DFT results

formula	case	theory	remark	stable charge across the gap of amorphous InGaZnO4 [e]
oxygen vacancy near the a-SiO2/a-InGaZnO4 interface (model 2)	6.4 Å deep in the a-InGaZnO4 layer measured from interface 2, bonded to 2 Ga, 1 In and 1 Zn	HISS	one site in one model; shallow levels aren't counted; includes a wider rearrangement of the stack; a lower structure may be missing	2